First-principles data

[r2SCAN+rVV10] α-cristobalite SiO₂ (101) with silanol number α_OH = 4.9 nm⁻² (single silanols), Hf atom (in HfI3; bonded to 3 I, and to 2 O of the surface) of the adsorbed product of the step O-H* + HfI4 → O-HfI3* + HI, 0.61 nm⁻² coverage (remark: the product may have lower forms): shortest bond length Hf-I = 2.71 Å, longest bond length Hf-I = 2.77 Å, shortest bond length Hf-O (to the surface) = 1.91 Å, longest bond length Hf-O (to the surface) = 2.35 Å, height above the adsorbate-free surface's top heavy atom = 1.2 Å
[r2SCAN+rVV10] 0.5 ML O(3-fold hollow)/Mo(110)-(2×1), Hf atom (bonded to 4 I, and to 2 O of the surface) of intact adsorbed HfI4, 0.89 nm⁻² coverage: shortest bond length Hf-I = 2.75 Å, longest bond length Hf-I = 3.02 Å, shortest bond length Hf-O (to the surface) = 2.01 Å, longest bond length Hf-O (to the surface) = 2.02 Å, height above the adsorbate-free surface's top heavy atom = 1.5 Å
[r2SCAN+rVV10] W(110) (clean surface), Hf atom (bonded to 4 I, and to 4 W of the surface) of intact adsorbed HfI4, 0.88 nm⁻² coverage (remark: partly dissociated, with a bond stretched by over 18%): shortest bond length Hf-I = 2.86 Å, longest bond length Hf-I = 3.20 Å, shortest bond length Hf-W (to the surface) = 2.75 Å, longest bond length Hf-W (to the surface) = 3.08 Å, height above the adsorbate-free surface's top heavy atom = 2.2 Å
[r2SCAN+rVV10] β-Si3N4(0001) with 6.0 NH2 and 6.0 NH per nm², Hf atom (bonded to 4 I, and to N of the surface) of intact adsorbed HfI4, coverage 0.67 per nm²: shortest bond length Hf-I = 2.75 Å, longest bond length Hf-I = 2.81 Å, bond length Hf-N (to the surface) = 2.20 Å, height above the adsorbate-free surface's top heavy atom = 2.2 Å